Calculated properties

ordered Cd0.5Zn0.5S0.8Se0.2 in Cm, no. 8, neutral V_Zn defect (site 2 of 5), 40 atoms/cell by DFT-PBEsol (remark: doubtful) => net spin moment of the cell 0.339 μB, largest spin moment on one atom 0.077 μB
ScAl2B3N6 in Cm, Sn substituting for Al (site 2 of 2), 1 in 6 by DFT (r2SCAN) => net spin moment of the cell 1 μB, largest spin moment on one atom 0.235 μB
CaWO4 in C2/c, Mn substituting for W, 1 in 4 by DFT (r2SCAN) => net spin moment of the cell 1 μB, largest spin moment on one atom 0.827 μB
MoO6TiV2 in R3, no. 146, Ta_Ti defect, sublattice concentration 1/4 by DFT (r2SCAN) (remark: doubtful) => net spin moment of the cell 9 μB, largest spin moment on one atom 2.192 μB
FeNi2O6Rh in R3, no. 146, Ru_Rh defect, sublattice concentration 1/4 by DFT-PBEsol => net spin moment of the cell 11.06 μB, largest spin moment on one atom 1.442 μB
cubic BiK3, neutral V_Bi defect, 32 atoms/cell by r2SCAN+rVV10 => net spin moment of the cell 1 μB, largest spin moment on one atom 0.031 μB
H6PdRb2 in Fm-3m, no. 225, neutral V_H defect, 36 atoms/cell by MS-B86bl => net spin moment of the cell 0.999 μB, largest spin moment on one atom 0.347 μB
cristobalite-type GeO2 in P4_12_12, no. 92, Rh_Ge defect, sublattice concentration 1/8 by PBEsol+SOC => net spin moment of the cell 0.960 μB, largest spin moment on one atom 0.564 μB, largest orbital moment on one atom, in size 0.018 μB
wurtzite-derived N2TiZn, In_Ti defect, sublattice concentration 1/8 by DFT (r2SCAN) => net spin moment of the cell 1 μB, largest spin moment on one atom 0.111 μB
MnMoVW in F-43m, no. 216, neutral Va_Mo defect, 32 atoms/cell by DFT (LDA) (remark: doubtful) => net spin moment of the cell 0.000 μB, largest spin moment on one atom 0.001 μB
titanite-type CaGe2O5 in C2/c, no. 15, Cu_Ca defect, sublattice concentration 1/4 by DFT (r2SCAN) => net spin moment of the cell 0.999 μB, largest spin moment on one atom 0.691 μB
CaPS3, neutral S_P defect in a sheet, 40 atoms/cell by DFT (r2SCAN) => net spin moment of the cell 1 μB, largest spin moment on one atom 0.159 μB